Computed values

Within DFT-PBE, Pb$_{2}$ZrHfO$_{6}$ in P4/mmm is found to have a volume of 14.6 Å3/atom.

ScCu$_{2}$InO$_{4}$ in C2/m (-2.25% (001) biaxial strain) was studied in B3LYP+D3(BJ)-ATM, where its theoretical E$_{gap}$ equals 3.03 eV.

tetragonal calcium titanate in I4/mcm was studied in DFT-PBEsol, where its crystallographic density D$_{x}$ equals 4.071 g cm⁻³, its ⟨d$_{NN}$⟩ equals 2.037 Å, its cell length a equals 5.345 Å, its lattice parameter c equals 7.763 Å and its mean distance between the calcium site and the 8 closest atoms equals 2.543 Å. Experiment gives it a = 5.498, c = 7.783 Å (tetragonal I4/mcm, high-temperature phase, above 1498 K transition). Experiment gives CaTiO3 (Pnma) a density of 4.02 g/cm³ (ceramic, fired body).

ZrCoP in F$\bar{4}$3m was studied in DFT-PBE, where its lowest zone-centre optic mode frequency (negative when imaginary) equals 254.6 cm-1, its average ε$_{∞}$ equals 17.71, its isotropically averaged refractive index n(λ → ∞) equals 4.208 and its birefringence (n$_{e}$ − n$_{o}$) equals 0.000.

Within DFT-PBEsol, potassium antimonide in P6$_{3}$/mmc (-1% (0001) biaxial strain) is found to have a total energy per atom referenced to zero strain of 0.995 meV atom⁻¹ and a mean in-plane stress σ$_{∥}$ (positive = tensile) of -0.370 GPa.

Rb$_{5}$NaSe$_{3}$ in P$\bar{6}$2m was studied in DFT-HSE06, where its theoretical lowest direct band-gap energy E$_{dir}$ equals 1.879 eV.

Cs2NaBiI6 in P4/mmm (P4/mmm order with 33% unlike pairs) was studied in DFT-PBE, where its ΔE relative to the Fm$\bar{3}$m configuration equals 46.53 meV atom⁻¹.

Within DFT-PBE, B2 CuZr (remark: doubtful: it includes the strain energy of another functional's geometry) is found to have a relative energy vs. the Cm polymorph of 24.71 meV atom⁻¹.

Ca$_{3}$In in Fm$\bar{3}$m (-0.75% (111) biaxial strain) was studied in CHGNet 0.3.0 (machine-learned potential) (remark: without LO-TO splitting), where its highest optical phonon frequency at Γ equals 160 cm-1.

Within MACE-MPA-0 (machine-learned potential), NbWCrN$_{3}$ in P3m1 (remark: not the ground state) is found to have a lowest zone-centre optic mode frequency (negative when imaginary) of 104.1 cm-1.

Ge3C in P-4m2 was studied in GFN1-xTB (tight binding), where its C$_{44}$ equals 50.10 GPa, its Hill-averaged Poisson ratio equals 0.291, its H$_{V}$ (empirical estimate) equals 7.029 GPa, its isotropic aggregate V$_{P}$ equals 5.495 km s⁻¹, its polycrystalline shear wave velocity equals 2.986 km s⁻¹ and its Debye temperature Θ$_{D}$ from the average sound velocity equals 376.5 K.

Within SevenNet-0+D3(BJ) (machine-learned potential), InAlO$_{3}$ in C2/m is found to have a lowest zone-centre optic mode frequency (negative when imaginary) of 28.79 cm-1.

Within PW91, YCd$_{3}$ in Fm$\bar{3}$m is found to have a mean density of states in a window of roughly ±0.2 eV centred on E$_{F}$ of 0.346 states/eV per atom, a Fermi velocity averaged over the Fermi surface of 7.862 10⁵ m/s, a VRH shear modulus G of 21.64 GPa, a VRH Young's modulus of 57.86 GPa, a C$_{11}$ of 73.38 GPa and a C$_{12}$ of 52.10 GPa.

Ta$_{3}$Ge$_{2}$Si in P$\bar{3}$m1 was studied in PET-OMAD-S (machine-learned potential), where its C$_{44}$ equals 86.92 GPa.

Within DFT-PBE, La2NiAl8 in P4/mmm (+3.38% shear strain between [001] and [110]) is found to have a mean density of states in a window of roughly ±0.4 eV centred on E$_{F}$ of 0.399 states/eV per atom, a total energy per atom referenced to zero strain of 3.125 meV atom⁻¹ and a shearing stress of 1.482 GPa.

Within DFT-PBEsol, Mo$_{4}$Re in C2/m is found to have a mean density of states in a window of roughly ±0.2 eV centred on E$_{F}$ of 0.823 states/eV per atom.